DFT results

We ran r2SCAN on K₂B₆H₆ (No. 225) and found that its density is 1.46 g/cm³, its energy above competing phases is 26 meV/atom and its cohesive energy is 4.13 eV/atom.

We ran r2SCAN+rVV10 on Na₂RuNbO₆ (No. 14) and found that its density is 5.00 g/cm³, its energy above competing phases is 2 meV/atom and its cohesive energy is 5.39 eV/atom.